Computed values

PbF$_2$(111) covered by tetragonal HfO$_2$(101); r2SCAN+rVV10 with HSE06 band edges (remark: this method missed its lab check); CBM of the film relative to the substrate: 0.96 eV
alpha-OsP4 (P21/c); r2SCAN; V$_{zz}$(Os): 27.9 ×10²¹ V/m²; EFG asymmetry (Os): 0.44; absolute value of the nuclear quadrupole coupling constant of osmium: 580 MHz; highest zero-field quadrupole resonance frequency of the Os nuclei: 299 MHz
iridium sesquiselenide (R$\bar{3}$c); r2SCAN; V$_{zz}$(Ir): 3.67 ×10²¹ V/m²; EFG asymmetry (Ir): 0.00; absolute value of the nuclear quadrupole coupling constant of iridium: 72.4 MHz; highest zero-field quadrupole resonance frequency of the Ir nuclei: 36.2 MHz
ScTi$_3$Co$_2$ intermetallic (Pmc2$_1$); r2SCAN; Curie–Weiss θ: 117 K; magnon band width: 341 meV; spin-wave velocity along the fastest direction: 61 km s⁻¹
Ba$_2$BiF$_8$ (barium bismuth fluoride) (Imm2); HSE06; magnitude of the largest Bi magnetic moment within atomic spheres: 0.14 Bohr magnetons; magnitude of the largest F magnetic moment within atomic spheres: 0.13 Bohr magnetons
Mn2RhS6 (C2/m); r2SCAN+rVV10; stiffness matrix element C$_{66}$: 16.0 GPa; stiffness matrix element C$_{25}$: 4.0 GPa
KAgO (I4/mmm), Cd on Ag's site, in the growth that favours it most; r2SCAN with HSE06 band edges; defect formation energy with E$_F$ halfway between the VBM and CBM: 0.97 eV
VMoNiIr intermetallic (Pmmm); r2SCAN; V$_{zz}$(Ir): -6.61 ×10²¹ V/m²; EFG asymmetry (Ir): 1; absolute value of the nuclear quadrupole coupling constant of iridium: 130 MHz; highest zero-field quadrupole resonance frequency of the Ir nuclei: 75.3 MHz